## F on O's site in amorphous InGaZnO4, at an O site originally bonded to In at 2.06 Å, Zn at 2.16 Å, In at 2.21 Å, In at 2.24 Å
DD-PBE0 results
remark: a learned potential made the glass; not checked against measurements; one site in one model
incorporation energy of ½F<sub>2</sub> into the O vacancy (initial charge 0, final charge +1, Fermi energy at the CBM, negative if exothermic): -3.72 eV
incorporation energy of ½F<sub>2</sub> into the O vacancy (initial charge +2, final charge +1, Fermi energy at the CBM, negative if exothermic): -5.56 eV